We ran DFT (PBEsol) on Ta2WIr [Fm-3m] and found that its elastic modulus C44 is 126.1 GPa, its VRH Poisson's ratio is 0.319, its polycrystalline longitudinal sound velocity is 4.782 km/s, its transverse wave speed c_T in a polycrystalline solid is 2.467 km/s and its elastic-constant Debye temperature T_D is 325.4 K. We ran PET-OMAD-S (machine-learned potential) on Ga2AlBSb4 [I-42m] and found that its elastic modulus C44 is 41.41 GPa, its VRH Poisson's ratio is 0.274, its Vickers hardness (empirical model) is 4.626 GPa, its polycrystalline longitudinal sound velocity is 4.271 km/s, its transverse wave speed c_T in a polycrystalline solid is 2.381 km/s and its elastic-constant Debye temperature T_D is 268.1 K.